{"compound": "a single Pt adatom on bare wurtzite ZnO(10-10)", "method": "r2SCAN+rVV10", "remark": "the adatom is metastable, as it's lower once it enters or rearranges the surface", "distance to the closest O atom at the energetically most favorable site [Å]": 1.94, "adatom z coordinate at its ground-state site, with the clean surface's topmost atom at z = 0 [Å]": 1.50, "Bader charge at the most stable site [e]": -0.06, "Hirshfeld spin moment (absolute value) of the adsorbed atom at its global-minimum adsorption site [Bohr magnetons]": 0.00}